| formula | symmetry | method | result |
|---|---|---|---|
| intermetallic BaMgZn<sub>3</sub> | P4<sub>2</sub>/mmc, no. 131 | DFT (r2SCAN) | density of states at the Fermi level 0.61 per eV per atom |
| ErPaN<sub>2</sub>Se | I4mm, no. 107 | r2SCAN shifted to the HSE06 gap | long-wavelength index of refraction 2.88; high-frequency dielectric constant 8.29; 589 nm refractive index 3.18; static electronic birefringence 0.285; birefringence at a wavelength of 589 nm 0.385; energy at which direct absorption first reaches 1 per micrometre 2.67 eV |
| Ag2ScGaSe4 | I-4 | r2SCAN+rVV10 shifted to the HSE06 gap | long-wavelength index of refraction 2.57; high-frequency dielectric constant 6.61; 589 nm refractive index 2.84; static electronic birefringence 0.008; birefringence at a wavelength of 589 nm 0.018; energy at which direct absorption first reaches 1 per micrometre 2.58 eV |
| Tl<sub>4</sub>Br<sub>3</sub>F<sub>2</sub> | C2/m, no. 12 | r2SCAN+rVV10 | volume-normalised absorption cross-section of a small spherical particle in water over 400–700 nm 6.2 μm²/μm³; volume-normalised absorption cross-section of a small spherical particle in water over 700–1350 nm 11 μm²/μm³ |
| CaAg<sub>5</sub>SbO<sub>6</sub> | P-31c, no. 163 | DFT (r2SCAN) | electron density-of-states effective mass 0.42 m_e; conduction band effective density of states N<sub>c</sub> at 300 K 6.9e+18 cm^-3; splitting between the lowest and second-lowest conduction bands 1.01 eV; hole effective mass m<sub>h</sub>* 1.5 m_e; hole DOS effective mass 2.2 m_e; N<sub>v</sub> at 300 K 8.1e+19 cm^-3 |
| intermetallic NiPd<sub>12</sub>Bi<sub>3</sub> | P4/mmm, no. 123 | DFT (r2SCAN) | average QTAIM atomic volume of Ni 11.8 Å3; average QTAIM atomic volume of Pd 16.4 Å3; average QTAIM atomic volume of Bi 18.5 Å3 |
| RbKTeO<sub>3</sub> | P321, no. 150 | DFT (r2SCAN) | enthalpy of formation -1.63 eV/atom |
| Th2CoNi | P21/m | DFT (r2SCAN) | optical dielectric constant (real part, 633 nm) -2.6; absorptive part ε<sub>2</sub> of the complex permittivity for 633 nm light 29 |